Simulation summary

[Ga(C₂H₃N₃)(OH)(H₂O)₄]²⁺ dissolved in water (octahedral, singlet, ligand bound by 1 ring N, protonated at ring N; ligand, in any protonation state: 1,2,4-triazole) was studied in ωB97M-V/SMD//B3LYP-D4 with no outer waters, where its ligand ring N–Ga Wiberg bond order equals 0.44, its Wiberg bond order of the Ga–hydroxide bond equals 0.68, its minimum Ga–water Wiberg bond order equals 0.35 and its maximum Ga–OH₂ Wiberg bond index equals 0.36. Within ωB97M-V/SMD//B3LYP-D4 with no outer waters, aqueous [Ga(C3H4N2)(OH)(H2O)4]²⁺ (octahedral, singlet, ligand bound by 1 ring N, protonated at ring N; ligand, in any protonation state: pyrazole) is found to have a ligand ring N–Ga Wiberg bond order of 0.46, a Wiberg bond order of the Ga–hydroxide bond of 0.65, a minimum Ga–water Wiberg bond order of 0.35 and a maximum Ga–OH₂ Wiberg bond index of 0.36.